First-principles data

## hafnium tantalum titanium silicide (Hf₃TaTi₄Si₈) (space group Pm)
GGA-PBEsol results
ΔHf: -0.82 eV atom⁻¹